{"compound": "Al2GaGeO5N", "space_group": "Cm", "method": "HSE06", "formation enthalpy [eV atom⁻¹]": -2.14}
{"compound": "L10 AlMn", "method": "r²SCAN", "rigidity modulus [GPa]": 83, "Young's modulus [GPa]": 193}